Computed values

| crystal | symmetry | system | theory | remark | isotropic ²⁹Si hyperfine coupling a [MHz] | axial ²⁹Si hyperfine coupling b (A∥ = a + 2b) [MHz] |
|---|---|---|---|---|---|---|
| diamond cubic silicon | No. 227 | Zn(Si), charge -1, spin 1/2, about Cs symmetry, nucleus: Si with 3 Si at 2.34 to 2.35 Å and 1 Zn at 2.50 Å, with the most spin | PBEsol on HSE06 geometries | the isotropic part lacks core polarization | -90.4 | -26.1 |